Calculated properties

We ran vdW-DF2 on rhombohedral Ti$_{2}$Ru$_{4}$PtAl$_{3}$ in R3m, rhombohedral (remark: doubtful: it includes the strain energy of another functional's geometry) and found that its ΔE$_{f}$ is -0.79 eV per atom.

We ran SevenNet-l3i5 (machine-learned potential) on tetragonal V$_{4}$W$_{3}$Cr in P4/mmm, tetragonal and found that its ΔE$_{f}$ is -0.11 eV per atom.

When ZrTiVSe6 in Cm is calculated with HSE06+D3(BJ), the ΔE$_{f}$ is -1.18 eV per atom.

When monoclinic Hf$_{2}$WTiTe$_{8}$ in C2/m, monoclinic is calculated with rev-vdW-DF2, the ΔE$_{f}$ is -0.53 eV per atom.

When orthorhombic TiTaAl$_{4}$ in Cmcm, orthorhombic is calculated with DFT-r2SCAN, the ΔE$_{f}$ is -0.39 eV per atom.

We ran MACE-MPA-0 (machine-learned potential) on trigonal SrZnO$_{2}$ (strontium zincate) in P3$_{1}$21, trigonal and found that its ΔE$_{f}$ is -2.20 eV per atom.

When CsKCd2Sb2 in P-3m1 is calculated with r2SCAN+SOC, the ΔE$_{f}$ is -0.52 eV per atom.

We ran DFT-PBEsol on Mg2ZnHgTe4 in Pm and found that its ΔE$_{f}$ is -0.53 eV per atom.